First-principles data

tetragonal Sr₂AgCd₂V₃O₁₂ (space group No. 142), (101) surface | r2SCAN (remark: may be polar) | specific surface energy 0.95 J/m2
rhombohedral Cs₃AsTe₃ (space group No. 160), (112̄0) surface | r2SCAN+rVV10 | specific surface energy 0.25 J/m2
monoclinic Cs₂MnWN₄ (space group No. 8), (113̄) surface | r2SCAN | specific surface energy 0.49 J/m2
Pb3MoO6 (space group Pnma), (410) surface | r2SCAN | specific surface energy 0.31 J/m2
rhombohedral HfNb₃O₆ (space group No. 148), (31̄2̄1) surface | r2SCAN | specific surface energy 1.31 J/m2
orthorhombic Ag₂HgTiS₄ (space group No. 31), (230) surface | r2SCAN+rVV10 | specific surface energy 0.40 J/m2
rhombohedral ZnSiAs₂ (space group No. 160), (112̄0) surface | r2SCAN+rVV10 | specific surface energy 0.68 J/m2
rhombohedral InAl₄BiSb₄ (space group No. 160), (112̄0) surface | r2SCAN+rVV10 | specific surface energy 0.64 J/m2
orthorhombic Na₃AgTe₂ (space group No. 72), (121) surface | r2SCAN+rVV10 | specific surface energy 0.28 J/m2
trigonal Ni₄Ta₂O₉ (space group No. 165), (101̄2) surface | r2SCAN+U | specific surface energy 1.21 J/m2
orthorhombic Fe₃Pt (space group No. 71), (013) surface | r2SCAN | specific surface energy 2.35 J/m2
LuCu6Ta7O22 (space group R-3), (01-12) surface | r2SCAN | specific surface energy 1.17 J/m2